DFT results

With DFT (PBEsol), we obtain for a neutral missing sulfur atom in a sheet of ruthenium monosulfide (36 atoms per supercell) a vacuum work function of 4.92 eV.